Calculated properties

- monoclinic HfO2 (P21/c), Nb on Hf's site next to Sr on Hf's site, charge 0, spin 1/2, about C1 symmetry, nucleus: Hf with 7 O at 2.02 to 2.46 Å, 2.03 Å from the atom with the most spin: r2SCAN on HSE06 geometries (remark: this charge is never the stable one) net spin on the atom (in its Voronoi cell) -0.014 electrons
- amorphous In-Ga-Zn oxide (In:Ga:Zn = 3:1:1), O atom (of those within 4 Å) whose 1s level changes most at an O vacancy (charge +2): r2SCAN with half a core hole (remark: such values missed their lab check; a learned potential made the glass; some sites aren't minima in HSE06; some sites include a lasting rearrangement of the glass) scatter (1σ) of the centroid of the O K-edge absorption (over 34 sites) 0.34 eV, centroid of the O K-edge absorption (over 528 to 548 eV, with 1 eV broadening, calibrated to ZnO's measured peak, mean over the 5 sites where it's bonded to 2 In, 1 Ga and 1 Zn) 538.51 eV, centroid of the O K-edge absorption (over 528 to 548 eV, with 1 eV broadening, calibrated to ZnO's measured peak, mean over the 4 sites where it's bonded to 3 In) 538.19 eV, centroid of the O K-edge absorption (over 528 to 548 eV, with 1 eV broadening, calibrated to ZnO's measured peak, mean over the 4 sites where it's bonded to 4 In) 538.08 eV, centroid of the O K-edge absorption (over 528 to 548 eV, with 1 eV broadening, calibrated to ZnO's measured peak, mean over the 5 sites where it's bonded to 1 In, 1 Ga and 1 Zn) 538.83 eV
- 4H-silicon carbide (P6_3mc), Ni interstitial, 4H, defect charge +1, N_unpaired = 1, free carriers ignored, 1e20 cm^-3 defects, mean over all directions: HSE06 (partly with r2SCAN force constants) + T-matrix and Boltzmann transport (remark: the same calculation in r2SCAN missed its lab check on dopants that give free carriers; the defect's scattering is probably a little low; leaves out scattering by the defect's spin or reorientation; rough, as its electronic state depends on the k-points) reduction of the lattice thermal conductivity at 300 K 63 %, added thermal resistivity at 300 K 3.6 m K/kW
- amorphous oxide with a metal composition of In:Ga:Zn = 1:4:1, O atom (bonded to 1 In and 2 Ga; 3.56 Å from the defect) at interstitial H (charge +1; as a hydroxyl; nearest metals Ga at 2.4 Å, Zn at 2.5 Å, Ga at 3.1 Å, Ga at 3.2 Å and Ga at 3.3 Å): r2SCAN meta-GGA (remark: such values missed their lab check; a learned potential made the glass; includes a lasting rearrangement of the glass) quadrupole coupling C_Q of ¹⁷O 5.83 MHz, field-gradient asymmetry η 0.50